DFT results

## zincblende gallium antimonide, Mg_{i}, in the q = +2 charge state
DFT (PBEsol) results
Mg–Ga distance to the 4 nearest Ga neighbors: 2.80 angstrom
Mg–Sb distance to the 6 nearest Sb neighbors: 3.09 angstrom